Calculated properties

- hydroxylated (101) surface of α-cristobalite SiO2, 4.9 OH nm⁻², all single silanols, reaction O-SiMe2(NMe2)* + HCOOH → O-SiMe2(O2CH)* + HNMe2 (co-reactant's ligand exchange; following O-H* + SiMe2(NMe2)2 → O-SiMe2(NMe2)* + HNMe2; the grafted Si is bonded to one O of the surface), cell cross-section 1.63 nm² parallel to the surface: rev-vdW-DF2//r2SCAN+rVV10 (remark: not checked against measurements) energy of adsorption before reaction, with negative values for bound states -0.21 eV, ΔE_rxn from the separated reactants to the separated products -0.38 eV, reaction energy from separated reactants to adsorbed products, before desorption -0.62 eV, energy cost of desorbing the gaseous product from the surface 0.24 eV
- hydrogen-passivated silicon (001) 2×1 surface at +1.5% strain parallel to the surface, reaction BH3(g) + H* → BH2* + H2(g) (exchange with a surface group; the two bonds swap partners) at a surface Si atom, cell cross-section 2.44 nm² parallel to the surface: ωB97M-V//r2SCAN+rVV10 (remark: not checked against measurements) energy of adsorption before reaction, with negative values for bound states -0.70 eV, ΔE_rxn from the separated reactants to the separated products 0.08 eV, reaction energy from separated reactants to adsorbed products, before desorption 0.03 eV, energy cost of desorbing the gaseous product from the surface 0.05 eV